Crystal & Space group & Functional & Remark & Result \\
\hline
Fm-3m KF(100) on P2/c InNbO4(110) & - & r2SCAN+rVV10 with HSE06 band edges & - & valence-band edge of KF above that of InNbO$_{4}$ -1.67 eV; conduction-band edge of KF above that of InNbO$_{4}$ 1.87 eV \\
CaS(100) on top of Li$_{2}$S(111) & - & r2SCAN+rVV10 with HSE06 band edges & - & valence-band edge of CaS above that of Li$_{2}$S 0.114 eV; conduction-band edge of CaS above that of Li$_{2}$S -0.815 eV \\
K(110) on top of YB$_{12}$(110), lattice match 3 & - & r2SCAN+rVV10 & - & W$_{sep}$ 1.43 J m-2; shortest interatomic distance across the interface 2.91 Å; contact potential difference -2.87 eV \\
Fm-3m Au(110) on I4/mmm PbF4(001), fit 2 & - & r2SCAN+rVV10 & - & shortest interatomic distance across the interface 2.45 Å; dipole-induced potential shift at the interface -3.39 eV \\
DyFeRuSiC & #38 & r2SCAN & - & volume 14.2 A^3/atom \\
La$_{2}$SiO$_{5}$(100) on top of monoclinic BiVO$_{4}$(010) & - & r2SCAN+rVV10 & - & W$_{sep}$ 1.01 J m-2; shortest interatomic distance across the interface 2.21 Å; dipole-induced potential shift at the interface -1.86 eV \\
F-43m GaSb(110) on R-3m RbTmS2(10-14) & - & r2SCAN+rVV10 with HSE06 band edges & 4f levels left out & valence-band edge of GaSb above that of RbTmS$_{2}$ 1.87 eV; conduction-band edge of GaSb above that of RbTmS$_{2}$ -0.697 eV \\
junction between Ga$_{0.8125}$Al$_{0.1875}$N and GaN (substrate: GaN(0001)) & - & HSE06+SOC & - & conduction-band edge of GaN above that of Ga0.8125Al0.1875N -0.211 eV; calculated band gap E$_{g}$ of Ga0.8125Al0.1875N 3.57 eV; calculated band gap E$_{g}$ of GaN 3.22 eV \\
Mg$_{4}$Zn$_{4}$TeSe$_{5}$S$_{2}$ & #121 & r2SCAN & - & B$_{0}$ 57 GPa \\
K(110)/NaF(100) contact, lattice match 2 & - & r2SCAN+rVV10 with HSE06 band edges & this method failed a lab check: a barrier's change between two metals on one substrate & φ$_{Bn}$ 1.59 eV; φ$_{Bp}$ 7.25 eV \\
pyrochlore Bi$_{2}$Ir$_{2}$O$_{7}$ & - & r2SCAN & - & B$_{0}$ 205 GPa \\
Hg0.6875Zn0.3125Te/Cd0.75Mg0.25Te on CdTe(001) & - & HSE06+SOC & - & conduction-band edge of Cd$_{0.75}$Mg$_{0.25}$Te above that of Hg$_{0.6875}$Zn$_{0.3125}$Te 0.926 eV; valence-band edge of Hg$_{0.6875}$Zn$_{0.3125}$Te above that of Cd$_{0.75}$Mg$_{0.25}$Te 0.541 eV; calculated band gap E$_{g}$ of Hg$_{0.6875}$Zn$_{0.3125}$Te 0.176 eV; calculated band gap E$_{g}$ of Cd$_{0.75}$Mg$_{0.25}$Te 1.64 eV \\